| Formula | Space group | Theory | Computed energy gap [eV] |
|---|---|---|---|
| triclinic C15H17N3O3S | P-1, No. 2 | HSE06 | 2.7 |